Computed values

MgO (Fm-3m), (110) surface, 17.9 Å film / PBEsol / VBM depth below vacuum: 4.67 eV; vs experiment: MgO (Fm-3m): ionisation energy = 9.1 eV (UPS)
B₆P₅N (P31m, trigonal) / mBJ / theoretical energy gap: 1.67 eV
4H-Ge, neutral single vacancy (VGe) (site 1 of 2), 32-atom supercell, elemental reference states / GFN1-xTB (tight binding) / ΔEf: 0.80 eV
AlAsN2O (Cc), (010) surface, 5.8 Å film / PBEsol / average nearest-neighbour interatomic distance: 1.721 Å / slab thickness d between the centres of the outermost atoms: 4.417 Å / minimum nearest-neighbour distance: 1.665 Å
GeSi2N4 (P21/m), neutral Ge vacancy, 28-atom cell, from the pure elements / PBE+D3(BJ) (remark: doubtful: it includes the strain energy of another functional's geometry) / ΔEf: 8.67 eV
W₄Se₇Te (P3m1, trigonal), neutral antisite Te on the W sublattice (TeW) (site 3 of 4), periodic cell with 36 atoms / PBE+D3(BJ) / mean outward NN displacement Δr around the defect: 0.249 Å / maximum host-atom displacement: 0.542 Å
HfNbO₄ (Pmmn, orthorhombic), (010) facet, 7.2 Å thin film / optB86b-vdW / electron affinity (EA): 3.44 eV
niccolite (NiAs), (112̄0) facet, 9.1 Å thin film / PBEsol (remark: doubtful: it includes the strain energy of another functional's geometry) / surface energy: 1.11 J/m²
Cd2AsCl (P3m1), (11-20) surface, 4.4 Å film / PBEsol / electron affinity (EA): 3.83 eV
Fe₃Ni₂ (C2/m, monoclinic), (110) facet, 3.8 Å thin film / PBEsol / work function: 4.62 eV
LaYO₃ (C2/m, monoclinic), (010) facet, 7.6 Å thin film / SevenNet-0 (machine-learned potential) / surface energy: 1.00 J/m²
InBP₂ (R3m, rhombohedral) / LDA (remark: doubtful: it includes the strain energy of another functional's geometry) / E_form: 0.13 eV/atom
MnP-type NiGe, (010) facet, 3.5 Å thin film / PET-OMat-S (machine-learned potential) / surface energy: 1.09 J/m²
rock salt SrS, (001) facet, 8.9 Å thin film / LDA / electron affinity (EA): 2.41 eV
Hf₃ZrS₈ (P2/m, monoclinic), atomically thin sheet, thickness 1 layer / PBE+D3(BJ) / E_form: -1.61 eV/atom
scheelite-type BaWO₄, (001) facet, 6.5 Å thin film / PET-MAD-S 1.6 (machine-learned potential) / surface energy: 0.45 J/m²
RuRhAl₂ (P4/mmm, tetragonal), (110) facet, 8.4 Å thin film / PBEsol / DOS within ~0.2 eV of EF: 0.641 states/eV per atom
VMoN₂ (P3̄m1, trigonal) / PBEsol / DOS within ~0.4 eV of EF: 0.464 states/eV per atom
In2TeSe (R3m) / PBE+D3(BJ) / a-axis length: 4.174 Å / c lattice constant: 25.37 Å / mass per unit volume: 5.678 g/cm³ / average nearest-neighbour interatomic distance: 2.747 Å / mean layer spacing: 8.456 Å
InAlAsSb (R3m), (11-20) surface, 8.7 Å film / PBEsol / surface energy: 0.57 J/m²
RuO2 (P42/mnm), (100) surface, 6.7 Å film / AM05 / work function: 5.56 eV; vs experiment: RuO2 (P42/mnm): work function = 4.9 eV
Re₂SiGe (P2₁, monoclinic) / r²SCAN / DOS within ~0.2 eV of EF: 0.655 states/eV per atom
Cd₄ZnS₃Se₂ (Imm2, orthorhombic) / optB86b-vdW (remark: doubtful: it includes the strain energy of another functional's geometry) / E_form: -0.66 eV/atom
Cu₂InAlO₄ (C2/m, monoclinic), (010) facet, 7.6 Å thin film / PBE / electron affinity (EA): 4.24 eV
AuAlGa (F4̄3m, cubic) / revPBE (remark: doubtful: it includes the strain energy of another functional's geometry) / mixing energy relative to AuAl₂ and AuGa₂ in the Fm3̄m structure: 19.43 meV atom⁻¹
Na2FeZnAs2 (P-4m2) / PBEsol (remark: not the ground state) / DOS within ~0.4 eV of EF: 0.621 states/eV per atom / spin polarisation of the electronic states near the Fermi level: -62.30 % / maximum site-projected spin moment: 2.613 Bohr magnetons
CdSe2O5 (C2/c), (001) surface, 10.4 Å film / PBEsol+D3 / electron affinity (EA): 3.50 eV
ZrTiSi₂ (P2₁/m, monoclinic), (010) facet, 7.4 Å thin film / PBEsol (remark: doubtful: it includes the strain energy of another functional's geometry) / surface energy: 2.06 J/m²
Cd₃S₂Se (P31m, trigonal) / PBE0@PBE / theoretical widest band gap in the vicinity of the Fermi level: 2.669 eV / theoretical gap between the highest occupied and lowest unoccupied levels: 2.669 eV
SnGe2O6 (C2) / PBE (remark: doubtful) / mh* (harmonic average over directions): 5.007 m0
TaW (Cmmm) / WC / DOS within ~0.4 eV of EF: 0.716 states/eV per atom
CoCu₂ (I4/mmm, tetragonal), (100) facet, 6.1 Å thin film / r²SCAN / DOS within ~0.2 eV of EF: 0.572 states/eV per atom / spin polarisation of the electronic states near the Fermi level: -49.39 % / maximum site-projected spin moment: 1.963 Bohr magnetons